{"formula": "SrAu2Te2", "sg": "I4/mmm", "xc": "PBEsol", "elastic constant C33 [GPa]": 98.17, "elastic constant C44 [GPa]": 8.27, "polycrystalline Poisson's ratio ν (Hill average)": 0.385, "polycrystalline P-wave velocity [km/s]": 2.872, "transverse elastic wave velocity in the polycrystal [km/s]": 1.241, "Debye temperature from elastic wave velocities [K]": 141.2}